First-principles data

intermetallic Ba₂MgAl₇ (P4̄m2, No. 115); DFT (r2SCAN); lattice parameter a 4.591 angstrom; cell parameter along the c axis 11.56 angstrom
intermetallic V₅Al₄ (I4/mmm, No. 139), Ti-for-vanadium substitution (Ti_V) (next to 6 Al and 6 V), 1 in 15; DFT (r2SCAN); lattice parameter a 8.691 angstrom; cell parameter along the c axis 3.395 angstrom; mean dopant-site bond length (CN = 12) 2.751 angstrom; ΔV/V (per-atom volumes) 1.011 %